First-principles data

At the LAK on r2SCAN geometries level, an H atom (neighbours Ga at 1.55 Å (which has 3 O), In at 2.41 Å (5 O); nearest O at 2.61 and 2.65 Å) at an O vacancy holding two H (charge 0; as two H on metals; the missing O was bonded to 2 In and 2 Ga; nearest metals Ga at 1.8 Å, In at 2.3 Å, Ga at 2.5 Å, In at 2.6 Å and Ga at 3.5 Å) in amorphous ternary oxide containing indium and gallium in a mole ratio of 3 to 1 (remark: such values missed their lab check, which had only other elements; a learned potential made the glass) shows a ²H C_Q of 0.084 MHz and an EFG tensor asymmetry of 0.13.
According to BEEF-vdW on rev-vdW-DF2 geometries, an ordered monolayer of the amine C18H39N (R-NH2 → RNH2*, R = octadecyl) on clean Ta(110) single-crystal surface (Γ = 3.72 molecules nm⁻², 2/cell) (remark: this kind of calculation missed its lab check; such changes were mostly too negative) has a work function change upon coating of -2.56 eV.
According to r2SCAN ΔSCF on r2SCAN+rVV10 geometries, a Cl atom (bonded to Ta) of intact adsorbed TaCl5 on uncovered (111) face of copper (adsorbed at an areal density of 1.14/nm²) (remark: not checked against measurements) has an initial-state part of the Cl 2p3/2 shift (relative to Cl bonded to Ta in gaseous TaCl5, a mean over 5 such atoms, after adding the adsorbate-free surface's work function) of -0.85 eV.
At the r2SCAN+rVV10 level, a shorted capacitor of polar (Pca21) Hf0.5Zr0.5O2 (111) between Ru(0001) electrodes (6 cation planes thick, ordered alloy, hcp Ru strained to fit the film, single domain, polarization counted from cubic fluorite, with Ga in place of all the outermost cations and 1/2 O removed for each outermost cation at its top interface) (remark: not checked against measurements; an interface reacted) shows a difference in average electron barrier height of the two interfaces (polarization up minus down) of 0.16 eV, an up-polarity energy with respect to down polarity of -0.71 J/m² and a top-electrode voltage at which both polarization states are equally stable (to first order) of 1.00 V.
At the HSE06 hybrid DFT level, a C-site vacancy close to the SiO2/4H-SiC interface, model 3 with SiO2 on both polar faces (Si-coordinated site (CN = 4) in 4H-SiC, d = 1.2 Å from interface 1, (0001) Si face in contact with SiO2) (remark: one site in one model; not converged with the cell's size; this method missed its lab check) shows a (-1/-2) charge transition level above the VBM of 4H-SiC of 2.87 eV, an energy of the 4H-SiC CBM above the -1/-2 transition level of 0.26 eV, a (-1/-2) charge transition level above the a-SiO2 VBM of 5.38 eV and a (-1/-2) charge transition level below the CBM of amorphous SiO2 of 2.09 eV.
At the LAK with a full core hole on r2SCAN geometries level, an O atom (neighbours Ga at 1.82 Å (which has 5 O), Zn at 1.91 Å (4 O), In at 2.10 Å (6 O)) in amorphous InGaZnO_x (In/Ga/Zn molar ratio 1/1/4) (defect-free, melt-quenched sample 6, broadened by 1 eV, energy scale aligned to the experimental peak of ZnO) (remark: not checked against measurements; a learned potential made the glass) shows an O K-edge absorption cross section at the 1st of 3 peaks of 0.99 Mb, an O K-edge absorption cross section at the 2nd of 3 peaks of 0.71 Mb and an O K-edge XANES peak cross-section (peak 3 of 3) of 0.43 Mb.
At the HSE06 on r2SCAN+rVV10 geometries level, a free-standing (001) film of 6 cation layers cut from tetragonal (P42/nmc) HfO2 (indexed on a 3.6 × 3.6 × 5.2 Å cell, bare) (remark: not checked against measurements; it may have no barrier to the lower form; only metastable) shows a surface energy (mean of both faces) of 1.3 J/m², a ΔE_tot w.r.t. the bulk P21/c phase of 506.2 meV per cation and an abs. face-to-face vacuum-level offset of 0.00 eV.
According to PBEsol ΔSCF on r2SCAN+rVV10 geometries, a surface O atom (bonded to H and 2 Zn; 0.1 Å above the adsorbate-free surface's top heavy atom) beside the adsorbed product of the step OH* + AcOH → OAc* + H2O on hydroxylated w-ZnO(0001) with a bridging OH coverage of 5.6 nm⁻² (adsorbed at an areal density of 0.92/nm²) (remark: the slab has an unscreened polarization field; the slab's own field lowers the top's lines by roughly 0.2 eV against the substrate's; the product may have lower forms) has a binding energy Eb of the oxygen 1s level with respect to the vacuum level of the surface without adsorbates (calibrated to one measured line) of 534.40 eV and a ΔEB(O 1s) relative to the substrate line of 0.87 eV.
According to LAK on r2SCAN geometries, a Ga atom (bonded to 5 O; to 4 O without the defect; 2.45 Å from the defect) at interstitial H (charge +1; as a hydroxyl; nearest metals Ga at 2.4 Å, Ga at 2.6 Å, In at 2.8 Å, In at 3.1 Å and Zn at 3.3 Å) in a-InGaZnO4 (low density, 5.24 g/cc) (remark: such values missed their lab check; a learned potential made the glass; includes a lasting rearrangement of the glass; the sign means little, as η is near 1) has a nuclear quadrupole coupling constant C_Q of ⁷¹Ga of 15.6 MHz.
At the DD-PBE0 on HSE06 geometries level, a vacancy on the aluminum sublattice next to yttrium on the aluminum site in AlN (charge -1, spin 1, about Cs symmetry, nucleus: N with 4 Al at 1.88 to 1.89 Å, 2.89 Å from the atom with the most spin, mean of 2 alike) shows an isotropic hyperfine parameter A_iso of ¹⁴N of 1.54 MHz, a nitrogen-14 anisotropic hyperfine parameter (A∥ − a)/2 of 0.93 MHz, a quadrupolar coupling constant CQ for nitrogen-14 of -0.08 MHz and a spin density integrated over the atom's Voronoi cell of 0.030 electrons.
At the HSE06 on r2SCAN geometries level, an In atom (bonded to 6 O; 2.38 Å from the defect) at an O vacancy (charge +2; the missing O was bonded to 3 In and 1 Ga; nearest metals In at 2.4 Å, In at 2.5 Å, In at 2.5 Å, Ga at 2.5 Å and Ga at 3.2 Å) in amorphous In-Ga-Zn oxide (In:Ga:Zn = 1:4:1) (remark: such values missed their lab check, which had only other elements; a learned potential made the glass; includes a lasting rearrangement of the glass) shows a ¹¹⁵In C_Q of -219 MHz.
According to DFT-LDA, a perovskite SrHfO3 supercell of 8 formula units with 2 Sr replaced by Bi and another 1 Sr removed (unstressed, most stable arrangement identified, Pm space group, pseudo-cubic notation with a ≤ b ≤ c) (remark: the same calculation in PBEsol on the r2SCAN+rVV10 structure missed its lab check) has an ε∞ along a of 4.94, a bb component of the electronic dielectric tensor of 4.67 and a high-frequency dielectric constant along c of 4.82.